DFT results

Calculations on hexagonal Y₃PdPt₂Sn₃ [No. 189] with r²SCAN yield a states at the Fermi level per eV per atom of its element (Y 4d) of 0.36, a states at the Fermi level per eV per atom of its element (Pd 4d) of 0.14, a states at the Fermi level per eV per atom of its element (Pt 5d) of 0.15, a states at the Fermi level per eV per atom of its element (Sn 5s) of 0.036 and a states at the Fermi level per eV per atom of its element (Sn 5p) of 0.20.

Calculations on BaMg2PtGe [I4mm] with r²SCAN yield an electrons per atom (filled shells, Ge 4p) of 4.1 and a band centre from the Fermi level (filled shells, Ge 4p) of -1.89 eV.

Calculations on C10H12N2O10Zn2 [P21/c] with r2SCAN+rVV10 yield a nearest neighbours (H–O) of 0.98 Å, a nearest neighbours (H–C) of 1.08 Å, a nearest neighbours (C–O) of 1.25 Å, a nearest neighbours (N–C) of 1.34 Å and a nearest neighbours (Zn–O) of 2.06 Å.

Calculations on monoclinic ordered LaSn₀.₂₅Si₀.₇₅ [No. 8] with r²SCAN yield an elastic constant (C44) of 61.2 GPa, an elastic constant (C55) of 46.7 GPa, an elastic constant (C66) of 41.5 GPa, an elastic constant (C15) of 3.8 GPa, an elastic constant (C25) of -4.0 GPa and an elastic constant (C35) of -1.7 GPa.

With r²SCAN, we obtain for tetragonal SrAu₄Sn₆ [No. 121] a nearest neighbours (Au–Sn) of 2.69 Å and a nearest neighbours (Sr–Au) of 3.17 Å.

With r²SCAN, we obtain for tetragonal CuAu₇Al₂ [No. 139] a bulk modulus of 129 GPa.

Calculations on orthorhombic RbZnAlAs₂ [No. 67] with HSE06 yield a calculated band gap of 1.58 eV.

With r2SCAN shifted to the HSE06 gap, we obtain for monoclinic Li₅TaO₅ [No. 15] a refractive index at long wavelengths of 1.76, an electronic permittivity of 3.10, a refractive index at 589 nm of 1.79, a birefringence at long wavelengths of 0.032, a birefringence at 589 nm of 0.035 and a Abbe number of 43.

Calculations on trigonal Ba₃MnFe₂O₈ [No. 164] with r2SCAN+U yield a mean Bader charge (Ba) of 1.58 e, a mean Bader charge (Mn) of 1.98 e, a mean Bader charge (Fe) of 1.73 e and a mean Bader charge (O) of -1.27 e.

Calculations on orthorhombic Ir₂GeAs [No. 26] with r²SCAN yield an electrons per atom (filled shells, Ir 5d) of 8.0, a band centre from the Fermi level (filled shells, Ir 5d) of -3.31 eV, an electrons per atom (filled shells, Ge 4s) of 1.4, a band centre from the Fermi level (filled shells, Ge 4s) of -9.65 eV, an electrons per atom (filled shells, Ge 4p) of 2.7 and a band centre from the Fermi level (filled shells, Ge 4p) of -4.58 eV.

Calculations on KAmW4O12 [P4/mmm] with r2SCAN+U yield a formation energy of -2.32 eV/atom.

With r²SCAN, we obtain for tetragonal Ca₂Ir₃AgSn₄ [No. 115] a colour CIELAB (L*) of 78, a colour CIELAB (a*) of 1, a colour CIELAB (b*) of 10 and a colour CIELAB (C*) of 10.